First-principles data

Al/Rh-terminated RhAl(110) with adsorbed AlH(CH3); rev-vdW-DF2 (remark: this method missed its lab check; a bond is so stretched that an adsorbate may be little more than its pieces); formation energy relative to Al(s) and CH4(g): -1.36 eV
Si(111) surface with each outermost Si atom capped by one Cl atom, C atom (in C2H6Al; bonded to 3 H and Al; one of 2 alike) of reacted AlMe3 (split into C2H6AlCl (with Cl from the slab, with no bond to the surface) and CH3 (on Si)), coverage 0.87 × 10¹⁴ cm⁻²; r2SCAN ΔSCF on r2SCAN+rVV10 geometries (remark: its lab check passed, but had no case like this; other products may be lower); C 1s binding energy (referenced to the vacuum level of the adsorbate-free surface, calibrated to one measured line): 288.69 eV
hydrolysis of the Si-Si bond in Si(SiH3)2(OH)-SiH3 (a cluster model of silicon) in aqueous solution, neat H₂O, associative path, 4 added explicit H₂O; LC-ωPBE-D3(BJ)/SMD//B3LYP-D4 (remark: this method missed its lab check); ΔGRC relative to isolated reactants (T = 25 °C): 19.2 kJ/mol; free energy of activation from the separated reactants to the first transition state at 25 °C (Si–O bond formation with 2 hydrogen transfers): 100.1 kJ/mol; Gibbs free energy of the first intermediate (adduct) relative to the separated reactants at 25 °C: 99.1 kJ/mol; ΔG of the second intermediate vs. separated reactants (adduct, 25 °C): 106.4 kJ/mol; Gibbs energy of the third transition state relative to the separated reactants (Si-Si breaks and H transfer, 25 °C): 114.2 kJ/mol; Gibbs free energy of intermediate 3 (bond cleaved, new group on the central atom) relative to the separated reactants at 25 °C: 108.5 kJ/mol
a single Co adatom on one layer of pseudomorphic Cu on Co(0001); transition-state theory on r2SCAN+rVV10 with RPBE's prefactor (remark: not checked against measurements; the added element's arrangement is assumed; only a scale, as the barrier is under 3 kT); Γ_hop per path in the easiest direction at 25 °C: 9.5e+11 s⁻¹; Γ_hop per path in the easiest direction at 100 °C: 1.1e+12 s⁻¹; Γ_hop per path in the easiest direction at 250 °C: 1.3e+12 s⁻¹; Γ_hop per path in the easiest direction at 400 °C: 1.4e+12 s⁻¹
AlCl⁻ formation through loss of neutral H2O in DEA to gaseous AlCl(OH2); CCSD(T)//ωB97X-D3(BJ) (remark: not checked against measurements); thermodynamic threshold (T = 0 K): 0.13 eV
InGaZnO4 with an amorphous structure, O atom (bonded to 1 In and 2 Ga at 1.84 to 2.17 Å), no defects, quench #8; LAK on r2SCAN geometries (remark: such values missed their lab check; a learned potential made the glass); electric quadrupole coupling constant C_Q of the O-17 nucleus: 4.59 MHz
H interstitial in amorphous In-Ga-O (In:Ga = 2:1), simulation cell of 180 atoms, sample ID 7; HSE06 (relaxed in HSE06) (remark: a learned potential made the glass; the activation energy is too high, to judge by measurements); percolation barrier for migration, referenced to the deepest site, charge +1: 1.48 eV
interstitial H in amorphous In-Zn oxide (In:Zn = 5:1), mean over sites; HSE06 (relaxed in HSE06) + transition-state theory with r2SCAN prefactors (remark: a learned potential made the glass; not checked against measurements; in r2SCAN it would probably ionise first at most sites; a larger cell would probably lower r2SCAN's barrier at some sites); base-10 logarithm of the transition-state-theory rate (per second) of the lowest-barrier H hop between metal neighbors, q = -1, 100 °C: 1.8; base-10 logarithm of the transition-state-theory rate (per second) of the lowest-barrier H hop between metal neighbors, q = -1, 250 °C: 5.0; base-10 logarithm of the transition-state-theory rate (per second) of the lowest-barrier H hop between metal neighbors, q = -1, 400 °C: 6.8
oxygen vacancy (V_O) close to the interface between amorphous Al2O3 and amorphous In3GaZn2O8, 2.6 Å into the amorphous In3GaZn2O8 from interface 1, total charge 0, reaction: the O vacancy + H2 → 2 H on its cations; HISS (remark: one path at one site in one model; not checked against measurements); Ea,rev: 1.18 eV
reaction TaBr5(g) + 7/3 [AlI3]2(g) + 7 H2(g) → Al3Ta(s) + 5/3 AlBr3(g) + 14 HI(g); CCSD(T) with measured sublimation enthalpies and rev-vdW-DF2's formation energy of the solid; reaction enthalpy at 298 K: 12.73 eV
rutile tin dioxide (space group P42/mnm, no. 136), manganese interstitial; r2SCAN (remark: a lower state may be missing); unpaired electron number in the q = +4 state: 3; unpaired electron number in the q = +3 state: 4; unpaired electron number in the q = +2 state: 5; local magnetic moment on the Mn atom in charge state +4, within its PAW sphere: 2.83 μB; local magnetic moment on the Mn atom in charge state +3, within its PAW sphere: 3.65 μB; local magnetic moment on the Mn atom in charge state +2, within its PAW sphere: 4.33 μB
reaction Ni(EtCp)* → Ni(cyclo[C(CHCH3)CHCHCHCH])* + H* on Si-terminated NiSi2(111); RPBE//rev-vdW-DF2 (remark: this method puts whole depositions too far uphill; a bond is so stretched that an adsorbate may be little more than its pieces); ΔEr (each adsorbed species calculated separately): 0.06 eV
isolated K⁰–Tl⁰ atom pair, screened-to-unscreened ratio of the internuclear potential, for the lowest state found; scalar-relativistic r2SCAN (remark: not checked against measurements; lacks spin-orbit coupling, which matters here); screening function of the repulsive pair potential at 1 Å: 0.00806; screening function of the repulsive pair potential at 1.1 Å: 0.00594; screening function of the repulsive pair potential at 1.2 Å: 0.00441; screening function of the repulsive pair potential at 1.3 Å: 0.00330; screening function of the repulsive pair potential at 1.4 Å: 0.00247; screening function of the repulsive pair potential at 1.5 Å: 0.00185
Zr5Sb3Se (space group P63/mcm, no. 193), r2SCAN lattice parameters and atomic positions; LAK + Boltzmann transport with a constant mean free path (remark: the same calculation in r2SCAN missed its lab check); normal Hall coefficient at 295 K (low field along a, negative for n-type conduction): -2.08 ×10⁻¹⁰ m³/C; weak-field ordinary Hall constant at 295 K for a c-axis field (positive if hole-like): 7.02 ×10⁻¹⁰ m³/C; ordinary RH at 295 K (low-field limit, directional average, negative if electron-like): 0.957 ×10⁻¹⁰ m³/C
Ag(110) substrate with a pseudomorphic W coating; r2SCAN+rVV10; in-plane misfit strain with respect to fcc (110) of the same atomic volume (positive in tension): 2.4 %
hydroxylated α-Al2O3(1-102), with 4.1 terminal OH and 4.1 bridging OH per nm², reaction O-H* + HfCl4 → O-HfCl3* + HCl (first ligand exchange), 1.22 nm² cell; transition-state theory on HSE06-D3(BJ)//r2SCAN+rVV10 (remark: r2SCAN+rVV10 missed its lab check on barriers; the products lie above the transition state); base-10 logarithm of the rate constant (s⁻¹) at 100 °C, with an intermediate as the initial state: -8.5; base-10 logarithm of the rate constant (s⁻¹) at 200 °C, with an intermediate as the initial state: -3.7; base-10 logarithm of the rate constant (s⁻¹) at 300 °C, with an intermediate as the initial state: -0.6; base-10 logarithm of the rate constant (s⁻¹) at 400 °C, with an intermediate as the initial state: 1.5
methylated amorphous SiO2 with 2.8 Si-CH3/nm² and 1.4 OH/nm² (model of SiOCH), reaction O-H* + AlEt3 → O-AlEt2* + C2H6 (AlEt3 = triethylaluminium), 1.45 nm² supercell; rev-vdW-DF2//r2SCAN+rVV10 (remark: not checked against measurements; one patch of a glass that a learned potential made; the slab may have a lower form); reaction energy from the separated reactants to the adsorbed products: -2.44 eV; overall energy change of reaction from isolated reactants to isolated products: -2.04 eV; reaction energy from the separated reactants to the separated products, with the surface annealed: -2.25 eV; reaction energy for desorption of the gaseous product: 0.40 eV
atomic Ni adsorbed on Al/Ni-terminated NiAl(110) precovered with 2.1 I per nm², surface cell area 0.94 nm²; r2SCAN+rVV10//rev-vdW-DF2 (remark: the same calculation in rev-vdW-DF2 missed its lab check on clean surfaces); formation energy, Ni(s) reference: 0.84 eV; adsorption energy difference from the bare surface (positive if weaker): -0.36 eV
clean Cu(111) single-crystal surface, ordered monolayer of the amine C4H11N (R-NH2 → RNH2*, R = butyl), packing density 5.21 molecules/nm², 2 per supercell; r2SCAN+rVV10 on rev-vdW-DF2 geometries (remark: this kind of calculation missed its lab check; such changes were mostly too negative; not every molecule is bonded to the surface); work function shift relative to the uncoated surface: -2.15 eV
reactant complex of the gas-phase oxidative addition Rh(acac) + SiH2Cl2 → RhH(SiHCl2)(acac), triplet; acac: acetylacetonate; PBE0-D3(BJ)//ωB97X-D3(BJ) (remark: not checked against measurements; a ground state's spin is unsure); enthalpy change from the free reactants at 298 K: -88.0 kJ/mol
wurtzite GaN with 33.3% Sc on the cation sublattice, the Sc atoms occupying only every other basal plane, Ga32Sc16N48 cell at zero stress, uniform ferroelectric switching through the h-BN-like structure; r2SCAN+rVV10 (remark: this method missed its lab check; real films switch at far lower fields); homogeneous-switching coercive field from the path's steepest slope, forward: 23.8 MV/cm; Ec (intrinsic, max. path slope, backward): 23.8 MV/cm
gas-phase dissociative electron attachment e⁻ + Al(vinyl)Cl → AlCl + C2H3⁻; ωB97M-V//ωB97X-D3(BJ) (remark: not checked against measurements); thermodynamic threshold (T = 0 K): 0.94 eV
3C-silicon carbide (space group F-43m, no. 216), substitutional iron on the carbon site, q = 0, Fe displaced into an interstitial–vacancy-like geometry, n_def = 1 × 10²⁰ cm⁻³; HSE06 (partly with r2SCAN force constants) + T-matrix and Boltzmann transport (remark: the same calculation in r2SCAN missed its lab check; from a small supercell, whose images affect the defect strongly); mean phonon-defect scattering rate τ⁻¹ at 2 THz from the force-constant perturbation VK alone: 0.50 ns⁻¹; mean phonon-defect scattering rate τ⁻¹ at 3 THz from the force-constant perturbation VK alone: 3.9 ns⁻¹; mean phonon-defect scattering rate τ⁻¹ at 4 THz from the force-constant perturbation VK alone: 33 ns⁻¹; mean phonon-defect scattering rate τ⁻¹ at 6 THz from the force-constant perturbation VK alone: 78 ns⁻¹; mean phonon-defect scattering rate τ⁻¹ at 8 THz from the force-constant perturbation VK alone: 130 ns⁻¹; mean phonon-defect scattering rate τ⁻¹ at 12 THz from the force-constant perturbation VK alone: 130 ns⁻¹
TaN(10-11) surface reaction TaBr2* → TaBr* + Br* (ε phase, N-terminated slab); harmonic transition-state theory on optB88-vdW//rev-vdW-DF2 (remark: the same calculation in rev-vdW-DF2 missed its lab check on barriers); log₁₀ of the forward rate constant kf (s⁻¹) at 200 °C: 12.4; log₁₀ of the forward rate constant kf (s⁻¹) at 300 °C: 12.5; log₁₀ of the forward rate constant kf (s⁻¹) at 400 °C: 12.5; log10(k_rev/s⁻¹) at 300 °C, per site at unit coverages: 8.7